(10-10) trigonal FrRb2Br3 surface (P-3m1, no. 164), 4.3 Å film | r²SCAN | surface energy: 0.23 J/m²
(11-20) trigonal Si5C3 surface (P3m1, no. 156), 4.8 Å film | r²SCAN | surface energy: 1.60 J/m²
(100) tetragonal Co6Pd surface (I4/mmm, no. 139), 3.8 Å film | r2SCAN+rVV10 (remark: doubtful: it includes the strain energy of another functional's geometry) | surface energy: 2.69 J/m²
(001) orthorhombic Au6Ag5Ge surface (Immm, no. 71), 6.1 Å film | PET-OMat-S (machine-learned potential) | surface energy: 0.88 J/m²
(101) tetragonal HfPd5In4 surface (P4/mmm, no. 123), 9.7 Å film | r2SCAN+D3(BJ)-ATM+SOC (remark: doubtful: it includes the strain energy of another functional's geometry) | surface energy: 1.61 J/m²
(010) monoclinic AgZnGaS3 surface (Cm, no. 8), 3.8 Å film | r2SCAN+D3(BJ) (remark: doubtful: it includes the strain energy of another functional's geometry) | surface energy: 0.49 J/m²
(11-20) trigonal RbMgCrBr6 surface (P312, no. 149), 6.6 Å film | PET-OMat-S (machine-learned potential) | surface energy: 0.13 J/m²
(101) tetragonal SrLa4 surface (I4/mmm, no. 139), 11.0 Å film | r²SCAN | surface energy: 0.72 J/m²